Calculated properties

V₂O₃F₃ (P1) was studied in r²SCAN+U, where its b-axis hole effective mass equals 34 m₀.
Within r²SCAN+rVV10, C₁₄H₂₆N₄O₁₀ (P1̄) is found to have a mh* (8° from c) of 42 m₀.
K₄GeO₄ (P2₁/c) was studied in r2SCAN meta-GGA, where its b-axis hole effective mass equals 10 m₀ and its hole effective mass along a direction 12° from [101̄] equals 48 m₀.
La₃SiO₂N₃ (Fmm2) was studied in r2SCAN meta-GGA, where its b-axis hole effective mass equals 0.70 m₀, its effective mass of holes in the a direction equals 0.81 m₀ and its hole effective mass along the c axis equals 3.5 m₀.
AgCd2PuO6 (R3) was studied in r2SCAN meta-GGA, where its basal-plane hole effective mass equals 5.9 m₀ and its hole effective mass along the c axis equals 3.1 m₀.
Within r2SCAN meta-GGA, Tl4WO5 (I4/m) is found to have a basal-plane hole effective mass of 0.95 m₀ and a hole effective mass along the c axis of 0.53 m₀.
Within r²SCAN+rVV10, Rb₂PmUTe₄ (P2/m) is found to have a b-axis hole effective mass of 1.5 m₀ and a m* of holes at 4° from the a-axis of 8.9 m₀.
Within r²SCAN+U+rVV10, Rb₂LiCrBr₆ (P3̄m1) is found to have a basal-plane hole effective mass of 1.1 m₀ and a hole effective mass along the c axis of 2.3 m₀.
Within r²SCAN+rVV10, Rb₂NaVSe₄ (Fddd) is found to have a b-axis hole effective mass of 1.6 m₀, an effective mass of holes in the a direction of 1.8 m₀ and a hole effective mass along the c axis of 32 m₀.
Within r²SCAN+U, Y₂MgCrO₆ (P1̄) is found to have a hole effective mass along a direction 13° from [110] of 4.0 m₀ and a hole effective mass along a direction 14° from [101] of 5.2 m₀.
Ca₂Co₂B₂P₄O₁₆(OH)₂·4H₂O (P1̄) was studied in r²SCAN+U, where its effective mass of holes in the a direction equals 26 m₀.
Within r²SCAN+U, Tutton salt K₂Ni(SO₄)₂·6H₂O is found to have a m* of holes at 11° from the a-axis of 5.0 m₀ and a hole effective mass at 11° from the normal to the ab plane of 12 m₀.